Simulation summary

1. hafnium zirconium zinc phosphide (HfZr₂ZnP) [Cmc2₁]: DFT-PBEsol mean bond length at the Hf site for 4-fold coordination 2.643 angstrom